Computed values

We ran r2SCAN+U on ZnFeO(PO4) in Cc, monoclinic and found that its net spin moment is 0.0 μB/atom. We ran r2SCAN+U on Ba2LuUO6 in Fm-3m, cubic and found that its net spin moment is 0.0 μB/atom.